Crystal  System  Functional  ⟨d(P–O)⟩ over 4 O neighbors of the defect P [angstrom]
zircon (ZrSiO₄)  defect pair of aluminum replacing silicon and phosphorus replacing silicon, charge state 0, Cs symmetry  PBEsol at r2SCAN's lattice  1.549